Simulation summary

Crystal; Space group; System; Theory; Remark; Result
rubidium lanthanum tungstate; C2/m, no. 12; substitutional magnesium on the lanthanum site; r²SCAN with HSE06 band edges; -; (2+/3+) triple donor level above the valence band 0.18 eV
SrGa2O4; P21/c; Ga vacancy, site 4e at 0.35 0.14 0.57; r²SCAN with HSE06 band edges; further charges may be stable; "(+/2+) double donor level above the valence band 1.05 eV; (+/2+) double donor level below the conduction band 3.47 eV; (0/+) donor level above the valence band 1.59 eV; (0/+) donor level below the conduction band 2.93 eV; (−/0) acceptor level above the valence band 1.81 eV; (−/0) acceptor level below the conduction band 2.72 eV"
ordered AlAs0.5P0.5; P-4m2, no. 115; phosphorus self-interstitial; r²SCAN with HSE06 band edges; further charges may be stable; "(+/3+) transition level above the valence band 0.17 eV; (+/3+) transition level below the conduction band 1.75 eV"
Ca2O3Sr; P-3m1, no. 164; substitutional nitrogen on the oxygen site, site 1b at 0 0 0.5; r²SCAN with HSE06 band edges; -; "(−/0) acceptor level above the valence band 2.50 eV; (−/0) acceptor level below the conduction band 2.50 eV"
vanadium pentoxide; C2/m, no. 12; oxygen-site vacancy, site 4i at 0.15 0 0.48; DD-RSH-CAM; further charges may be stable; "(+/2+) double donor level above the valence band 1.93 eV; (+/2+) double donor level below the conduction band 2.38 eV"
Ca2HfZrO6; P21/c; Nb on Hf's site; r²SCAN with HSE06 band edges; further charges may be stable; "(0/+) donor level above the valence band 4.57 eV; (0/+) donor level below the conduction band 1.28 eV; (−/0) acceptor level above the valence band 4.92 eV; (−/0) acceptor level below the conduction band 0.94 eV; (2−/−) double acceptor level above the valence band 5.45 eV; (2−/−) double acceptor level below the conduction band 0.40 eV"
Cu2HgO4; I41/a; Cr on Cu's site; r²SCAN with HSE06 band edges; further charges may be stable; (2+/3+) triple donor level above the valence band 0.17 eV
zinc-blende GeSi; F-43m; Mg on Si's site; HSE06; further charges may be stable; "(2−/−) double acceptor level above the valence band 0.70 eV; (2−/−) double acceptor level below the conduction band 0.40 eV"
C6H5Cu2N5; P21/c, no. 14; hydrogen-site vacancy, site 4e at 0.15 0.18 0.44; r²SCAN+rVV10 with HSE06 band edges; -; "(−/+) transition level above the valence band 1.40 eV; (−/+) transition level below the conduction band 1.61 eV"
sinoite (disilicon dinitride oxide); -; oxygen-site vacancy; DD-RSH-CAM; -; "(0/2+) transition level above the valence band 2.51 eV; (0/2+) transition level below the conduction band 5.62 eV; (−/0) acceptor level above the valence band 6.87 eV; (−/0) acceptor level below the conduction band 1.26 eV"
F5HfRb; Cmce, no. 64; substitutional niobium on the hafnium site; r²SCAN with HSE06 band edges; -; "(0/+) donor level above the valence band 5.53 eV; (0/+) donor level below the conduction band 3.58 eV; (−/0) acceptor level below the conduction band 1.78 eV"
CuMgO4V; Cmcm, no. 63; vanadium antisite on the magnesium site; r²SCAN with HSE06 band edges; further charges may be stable; "(+/2+) double donor level above the valence band 0.52 eV; (+/2+) double donor level below the conduction band 2.12 eV; (0/+) donor level above the valence band 1.43 eV; (0/+) donor level below the conduction band 1.21 eV"
ordered Mg0.5Zn0.5SnAs2; I-4, no. 82; arsenic-site vacancy; HSE06; -; "(0/+) donor level above the valence band 0.35 eV; (0/+) donor level below the conduction band 0.62 eV; (−/0) acceptor level above the valence band 0.58 eV; (−/0) acceptor level below the conduction band 0.40 eV"
Cs2Ni3S4; P63/mmc, no. 194; substitutional nitrogen on the sulfur site, site 4e at 0 0 0.15; HSE06; -; "(−/0) acceptor level above the valence band 1.48 eV; (−/0) acceptor level below the conduction band 0.90 eV"
amorphous Ta2O5; -; interstitial Co, mean over sites; HSE06; "this method failed its lab check; a learned potential made the glass"; "(2+/3+) triple donor level above the valence band 1.27 eV; (2+/3+) triple donor level below the conduction band 3.61 eV; (+/2+) double donor level above the valence band 4.07 eV; (+/2+) double donor level below the conduction band 0.82 eV; (0/+) donor level above the valence band 4.67 eV; (0/+) donor level below the conduction band 0.21 eV"
amorphous InGaZnO4; -; Mo on In's site, mean over sites; HSE06; "this method failed its lab check; a learned potential made the glass; only 1 of 6 sites gave a value"; "(−/0) acceptor level above the valence band 3.64 eV; (−/0) acceptor level below the conduction band -0.86 eV"
monoclinic fergusonite lutetium niobate; -; lutetium-site vacancy; HSE06; -; "(2+/3+) triple donor level above the valence band 0.34 eV; (2+/3+) triple donor level below the conduction band 4.88 eV"
germanium monosulfide; P21/m, no. 11; substitutional aluminum on the germanium site; DD-RSH-CAM; "further charges may be stable; The perfect crystal gains by a distortion that a defect or a carrier set off in another calculation, so it is probably unstable at 0 K, and these numbers are for the undistorted form"; "(−/+) transition level above the valence band 0.14 eV; (−/+) transition level below the conduction band 0.25 eV"
rhombohedral lanthanum aluminate; R-3c, no. 167; defect pair of substitutional calcium on the lanthanum site and substitutional calcium on the lanthanum site; HSE06; "the host may rearrange around Ca_La–Ca_La(+1); a lower state of Ca_La–Ca_La(+1) may be missing; the host may rearrange around Ca_La–Ca_La(0)"; "(0/+) donor level above the valence band 0.28 eV; (0/+) donor level below the conduction band 5.18 eV"
dreyerite (bismuth vanadate); -; substitutional molybdenum on the vanadium site; DD-RSH-CAM; further charges may be stable; "(0/+) donor level above the valence band 2.74 eV; (0/+) donor level below the conduction band 1.93 eV"
Li2MgSi; P-43m, no. 215; silicon self-interstitial; HSE06; further charges may be stable; "(0/+) donor level above the valence band 0.02 eV; (0/+) donor level below the conduction band 0.48 eV"
Y(CN2)F; P21/m; N on F's site; r²SCAN with HSE06 band edges; -; (+/2+) double donor level above the valence band 0.16 eV
non-crystalline Al50N50; -; substitutional cobalt on the aluminum site, mean over sites; r2SCAN; "the same calculation in HSE06 failed its lab check in oxides; a learned potential made the glass"; "(−/0) acceptor level above the valence band 1.02 eV; (2−/−) double acceptor level above the valence band 2.84 eV"
aluminum vanadate; P-1, no. 2; substitutional chromium on the vanadium site, site 2i at 0.48 0.2 0.38; r²SCAN with HSE06 band edges; -; "(0/+) donor level above the valence band 2.53 eV; (0/+) donor level below the conduction band 2.19 eV; (−/0) acceptor level above the valence band 3.55 eV; (−/0) acceptor level below the conduction band 1.17 eV"